Computed values

Task: estimate the PBE0-D3(BJ)/SMD//B3LYP-D4 result for the aqueous SiH(NH2)2-NHSiH3 + H2O reaction assisted by H3PO4 (Si–N cleavage, cluster model of hydrogen-rich nitride or polysilazane) (3 further explicit waters, etchant at 1 mol/L, associative path) (remark: this method missed its lab check; no saddle was found, so a constrained structure stands in for it).
Answer: Gibbs energy of the eighth transition state relative to the separated reactants (Si-N breaks, 25 °C) -27.1 kJ/mol

Q: What does ωB97M-V/C-PCM//B3LYP-D4 give for aqueous Si–N bond cleavage in Si(NH2)2(OH)-NHSiH3 (Si3N4 cluster model) by H2O with the assistance of H3PO4 (3 further explicit waters, etchant at 1 mol/L, associative path) (remark: this method missed its lab check)?
A: The Gibbs energy of the eighth transition state relative to the separated reactants (Si-N breaks, 25 °C) is -17.0 kJ/mol and the G(product complex) − G(separated reactants) at 25 °C is -41.0 kJ mol⁻¹.